* amorphous InGaZnO4 of low density (5.24 g/cm³), Zn atom (bonded to 4 O at 1.97 to 2.12 Å), defect-free, quenched sample 6: r2SCAN with semicore states (remark: such values missed their lab check; a learned potential made the glass) ⁶⁷Zn quadrupole coupling constant (C_Q) 35.6 MHz